Computed values

Crystal, Symmetry, Theory, Absorption of a small sphere in water (400 to 700 nm) [μm²/μm³], Absorption of a small sphere in water (700 to 1350 nm) [μm²/μm³]
PtAg2Zn5, "I4/mmm, no. 139", r2SCAN meta-GGA, 22, 2.1
Ta2NbAu, "P4/mmm, no. 123", r2SCAN meta-GGA, 13, 4.4
Y2NiAuAl6, P4mm, r2SCAN meta-GGA, 14, 5.2
Ba2Zn3Sb2O2, "I4/mmm, no. 139", r2SCAN meta-GGA, 3.9, 0.76
L10 MnPd, -, r2SCAN meta-GGA, 9.7, 2.2
Ti5Nb5P6, "Amm2, no. 38", r2SCAN meta-GGA, 12, 3.9
Y2Ag2In3, "C2/m, no. 12", r2SCAN meta-GGA, 18, 5.2
Nb2Ni2Rh, P4/mbm, r2SCAN meta-GGA, 7.0, 3.9
Ag2Au4Ga3, Cmce, r2SCAN meta-GGA, 17, 2.7
CoBiSb, "Pmn2_1, no. 31", r2SCAN meta-GGA, 7.5, 3.0
SrGeP, "P4/nmm, no. 129", r2SCAN+rVV10, 20, 14
Sc2TiZnO, P4/mmm, r2SCAN meta-GGA, 16, 4.8